Within PBEsol+U, of the electrons alone, at long wavelengths, MnHfO3 in R3c is found to have a RI of 2.184 and a Δn of 0.039.

scheelite-type hafnium germanate was studied in r2SCAN, of the electrons alone, where its RI equals 2.083 and its Δn equals 0.059.